Calculations on a configurationally random alloy of Al3BiC3 (space group R-3m) with r2SCAN (remark: The cell didn't keep the structure that is given, since its atoms moved up to 1.6 Å from their sites, so its values are those of a distorted form) yield an atomic volume of 14.1 Å³/atom.